Computed values

r2SCAN predicts that a Zn atom (bonded to 5 O; 3.30 Å from the defect) at an O vacancy holding one H (charge -1; as H on metal; the missing O was bonded to 1 In, 1 Ga and 2 Zn; nearest metals Ga at 1.9 Å, Zn at 2.1 Å, In at 2.3 Å, Ga at 2.4 Å and Zn at 2.5 Å) in amorphous InGaZnO4 quenched at 270 K/ps (remark: such values missed their lab check; a learned potential made the glass; metals trap two of the electrons, and in HSE06 such forms are almost never as stable as charge +1) has a quadrupole coupling C_Q of ⁶⁷Zn of 25.2 MHz and a field-gradient asymmetry η of 0.43.